Simulation summary

We ran HSE06 + SOC on holes in orthorhombic lithium tetrahydroborate and found that its Seebeck coefficient at 900 K (doping 1e+18 per cm³) is 871 μV/K, its Seebeck coefficient at 900 K (doping 1e+19 per cm³) is 673 μV/K, its Seebeck coefficient at 900 K (doping 1e+20 per cm³) is 475 μV/K and its Seebeck coefficient at 900 K (doping 1e+21 per cm³) is 281 μV/K.